Simulation summary

| Crystal | System | Theory | Remark | Result |
|---|---|---|---|---|
| amorphous HfO2 with 6.7 OH per 100 Å² of surface | reaction [C6H6N]* + ZrCl4 → Cl* + [C6H6N]ZrCl3 at a full inhibitor layer of aniline (bound by aniline + OH* → C6H6N* + H2O; 4.2 per nm²), less one molecule per cell,, 1.19 nm² periodic slab model | rev-vdW-DF2//r2SCAN+rVV10 | not checked against measurements; from a constrained structure, not a true saddle; one patch of a glass that a learned potential made; the constraint may raise the top; the products lie above the transition state | ΔE_TS (vs. separated reactants) -0.15 eV |
| TiN(111), with a full layer of O in the places of the next N, and H on one O in three | reaction O-H* + Zr(NMe2)4 → O-Zr(NMe2)3* + HNMe2 (with further changes of bonds; Zr(NMe2)4 = tetrakis(dimethylamido)zirconium), 0.93 nm² cell | optB88-vdW//r2SCAN+rVV10 | not checked against measurements; other bonds change too; the gaseous product is hardly bound there | reaction energy with the products still adsorbed, referenced to the separated reactants -3.37 eV |
| clean W(110) | reaction [C4H9S]* + WCl5 → Cl* + [C4H9S]WCl4 at a full inhibitor layer of butanethiol (bound by BuSH → C4H9S* + ½ H2; 6.1 per nm²), 1.48 nm² periodic slab model | r2SCAN+rVV10 | not checked against measurements | reaction energy with the products still adsorbed, referenced to the separated reactants 0.65 eV |
| amorphous SiO2 with 4.1 OH per nm² | HfCl4 adsorbed on a full inhibitor layer of phenylphosphonic acid (bound by PhPO3H2 + OH* → PC6H6O3* + H2O; 3.4 per nm²), less one molecule per cell,, 1.45 nm² cell, gas at 10 Pa | transition-state theory on HSE06-D3(BJ)//r2SCAN+rVV10 | not checked against measurements; one patch of a glass that a learned potential made; the slab has a lower form; with estimated vibrations | log10 θ_mol,eq (fractional, non-reactive) at 250 °C 0.0 |